Crystal	Symmetry	Case	Theory	Remark	Result
the reaction Sc(CH3CH(CH2)CH3)Cl2* → ScCl2* + CH3CH(CH2)CH3* on Al/Sc-terminated Al3Sc(111)	-	-	RPBE//rev-vdW-DF2	this method puts whole depositions too far uphill	energy of reaction with all species adsorbed separately 0.17 eV
gas-phase dissociative ionization e⁻ + MeNO2 → NO2 + CH3⁺ + 2 e⁻	-	parent molecule: nitromethane	CCSD(T)//ωB97X-D3(BJ)	-	thermochemical threshold at 0 K 12.35 eV
OH⁻ attack on an InCl2(H2O)-NH2 cluster representing InN with In–N bond rupture in aqueous medium	-	3 additional explicit water molecules, 1 M etchant, hydrolysis	ωB97M-V/C-PCM//B3LYP-D4	this method missed its lab check; the metal has fewer neighbors than in many solids, so may react far more easily than its film; the metal may hold too few waters; ωB97M-V's barriers on metals are below measured ones	Gibbs energy of activation at 25 °C taken as the largest increase from the reactants or any preceding minimum 43.8 kJ/mol; log10 of the per-bond transition state theory rate in s⁻¹ at 25 °C in 1 M etchant 5.1
the reaction CH3NH2* → CH3* + NH2* on Si/Ti-terminated C54-TiSi2(131) (axes a < b < c)	-	-	rev-vdW-DF2	this method missed its lab check	transition-state energy relative to the adsorbed reactant 1.83 eV; Ea,app (from the gas-phase reactant) 0.20 eV
adsorbed cyclo-CH(O)CH2CH2CHCHCH on the (0001) surface of ruthenium	-	-	rev-vdW-DF2	this method missed its lab check	E_f [H2O(g)/CH4(g)/H2(g) reference] 4.29 eV
a-InGaZnO4 (cooling rate 270 K/ps)	-	Ga atom (bonded to 4 O; 3.03 Å from the defect) at an O vacancy holding one H (charge -1; as H on metal; the missing O was bonded to 2 In and 2 Zn; nearest metals Zn at 1.7 Å, Zn at 1.9 Å, In at 2.7 Å, In at 2.7 Å and Ga at 3.2 Å)	r2SCAN	such values missed their lab check; a learned potential made the glass; metals trap two of the electrons, and in HSE06 such forms are almost never as stable as charge +1; includes a lasting rearrangement of the glass	NQCC C_Q for Ga-71 14.5 MHz; electric field gradient asymmetry parameter 0.84
the aqueous half-reaction [MnCl2(H2O)4]⁺ + e⁻ ⇌ [MnCl2(H2O)4]	-	-	r²SCAN-D4/SMD//B3LYP-D4 with no outer waters and a literature proton hydration energy	the same calculation in ωB97M-V/SMD missed its lab check; the method's mean absolute error on like measurements is 0.26 V	standard redox potential (vs. SHE) 0.97 V
amorphous In-Ga-Zn oxide (In:Ga:Zn = 10:1:1)	-	O atom (neighbours In at 2.11 Å (which has 5 O), In at 2.12 Å (6 O), In at 2.14 Å (6 O); 2.59 Å from the defect) at interstitial H (charge -1; as H on metal; nearest metals Zn at 1.8 Å, In at 2.0 Å, In at 2.1 Å, Zn at 3.2 Å and In at 3.3 Å)	r²SCAN ΔSCF	not checked against measurements; a learned potential made the glass; usually not the lowest form at this charge; without the cell's charged background, about 0.2 eV higher per unit of positive charge	ΔEB(O 1s) with respect to the pristine-film O average -0.75 eV
diamond-cubic Ge	-	nitrogen-vacancy complex (NGe–VGe), total magnetic moment 1 μB for q = -2 and 0 μB for q = -3	DD-r²SCAN	depends on the cell's size; such values missed their lab check	emission FWHM at 0 K for hole capture in charge state -3 0.05 eV
amorphous phase of In-Ga-Zn-O with 2:1:1 cation stoichiometry	-	O atom (neighbours Ga at 1.84 Å (which has 4 O), Zn at 1.92 Å (4 O), In at 2.17 Å (6 O), In at 2.59 Å (5 O); 2.63 Å from the defect) at an O vacancy (charge 0; the missing O was bonded to 2 In and 1 Ga; nearest metals In at 1.6 Å, In at 1.8 Å, In at 2.7 Å, Ga at 2.8 Å and Ga at 3.4 Å)	HSE06 on r²SCAN geometries	such values missed their lab check; a learned potential made the glass	¹⁷O QCC (C_Q) -2.27 MHz; electric field gradient asymmetry parameter 0.83
AuAl	P21/m	0.2 at.% excess Au, cell with β = 92°	PBEsol + transition-state theory with r²SCAN vibrations	the same calculation in r2SCAN missed its lab check on diffusion in compounds; a lower path may exist	Arrhenius activation energy at 300 °C of the net-transport (not tracer) diffusivity of Au (across (001)) 1.42 eV; log10 of the net-transport (not tracer) diffusivity of Au in cm²/s at 100 °C (across (001)) -23.6; log10 of the net-transport (not tracer) diffusivity of Au in cm²/s at 300 °C (across (001)) -16.9; log10 of the net-transport (not tracer) diffusivity of Au in cm²/s at 400 °C (across (001)) -15.0
NbF* + H* → Nb* + HF* on NbSi2 (10-12), Si-terminated surface	-	-	harmonic transition-state theory on rev-vdW-DF2	this method missed its lab check on barriers; the surface itself rearranges; only an estimate, as no saddle converged	common logarithm of the rate constant of the back reaction in s⁻¹ per site, at 300 °C and unit coverages 13.1
Si-site Mo at the commensurate tetragonal MoSi2(110)/TiN(111) heterointerface, Ti-terminated on the TiN side	-	antisite areal density 1/0.71 nm⁻², 4:9 coincidence-site supercell, twisted by 0.1°, with 0.9% and 0.6% strain on TiN	PBEsol	the same calculation in r2SCAN missed its lab check; an idealized interface, with no sites tried inside the TiN; the conductor would break within itself first	Rice–Wang change in the work of separation per antisite atom on the MoSi2 fracture surface (negative if embrittling) -0.69 eV
NbCl5 adsorbed on bare TiN(100)	-	coverage 0.86 per nm², intact	r²SCAN+rVV10	-	surface distortion energy 1.17 eV; adsorbate strain energy (distortion/interaction analysis) 2.17 eV; interaction energy of adsorbate and substrate frozen in their adsorbed geometries -8.59 eV; non-local van der Waals contribution to the adsorption energy -0.75 eV; change in zero-point vibrational energy on adsorption 0.03 eV; highest-frequency harmonic mode of the adsorbate 358 cm^-1
O vacancy with added 2 H near the interface of amorphous SiO2 on amorphous InGaZnO4 (model 2)	-	1.7 Å into the a-SiO2 from interface 1	TASK	one site in one model; one charge is only metastable; the passivant doesn't stay bonded at the defect; includes a wider rearrangement of the stack; its depth differs with its charge; the same calculation in HSE06 missed its lab check	(+3/+2) charge transition level above the VBM of amorphous InGaZnO4 -0.41 eV
gas-phase reaction AlMe3(NCMe) → AlMe3 + MeCN	-	NCMe: acetonitrile	a collision-limit estimate on ωB97M-V//PBE0-D3(BJ)	not checked against measurements	upper bound on log10(k∞/s⁻¹) at 200 °C 10.1; upper bound on log10(k∞/s⁻¹) at 300 °C 11.4; upper bound on log10(k∞/s⁻¹) at 400 °C 12.3